First-principles data

Compound  Space group  System  Theory  Remark  Result
VNbHf2N4  Cm  -  HSE06  -  density of states within about 0.4 eV of the Fermi energy 0.169 states/eV per atom
RuV2(010)  Cmcm  12.6-Å-thick slab  PBEsol  -  vacuum work function 4.66 eV
MoWS3Te  Cm  atomically thin sheet, layer number N = 1  PET-MAD-S 1.6+D3(BJ) (machine-learned potential)  -  ΔHf -0.72 eV/atom
Bi3GaHf2  P-4m2  neutral interstitial oxygen atom (O_i), 24-atom cell, μi = μi(pure element)  HSE06  doubtful: it includes the strain energy of another functional's geometry  E_f -2.84 eV
Ni2Nb3TaSi4  Cm  -  BLYP  -  density of states within about 0.4 eV of the Fermi energy 0.343 states/eV per atom
Sn4Ir4Sr3  I-42m  neutral tin antisite on the strontium site (Sn_Sr), 33-atom cell, μi = μi(pure element)  r2SCAN+SOC  doubtful: it includes the strain energy of another functional's geometry  E_f 2.76 eV
AlZn5Cu6  Cmmm  -  HSE12s  -  calculated band gap Eg 0.00 eV
Pt4S3Se5  -  bismuth replacing platinum (Bi_Pt) (site 4 of 4) in a sheet, 8.33% Bi substitution  HISS  doubtful  electron affinity (EA) 4.91 eV
Mg14YMn  P-6m2  neutral Mn-on-Mg antisite (next to 12 Mg), 32-atom cell, from the pure elements  BEEF-vdW  doubtful: it includes the strain energy of another functional's geometry  E_f 0.59 eV
CdBeSe2  Pmc21  bromine replacing selenium (Br_Se) (site 1 of 2), 1-in-16 replacement  HSE06  doubtful: it includes the strain energy of another functional's geometry  substitutional energy 2.07 eV
ZnMg3Ca  P21/m  -  r²SCAN  -  ΔHf -0.12 eV/atom
TlAg2AsS4(010)  I222  6.8-Å-thick slab  WC  -  electron affinity (EA) 3.73 eV
Cu3AsS4  P-43m  molybdenum replacing arsenic (Mo_As), 1-in-4 replacement  HSE06  doubtful: a missing or small moment may come from starting with too little spin, or none  density of states within about 0.4 eV of the Fermi energy 0.244 states/eV per atom
TiZrCSe  P63mc  -  r²SCAN  -  density of states within about 0.4 eV of the Fermi energy 0.282 states/eV per atom
ilmenite cadmium metastannate  R-3  aluminum replacing cadmium (Al_Cd), 1-in-8 replacement  r²SCAN  -  substitutional energy -2.24 eV
AlTi2N  P63/mmc  -  PBEsol  -  ΔHf -1.29 eV/atom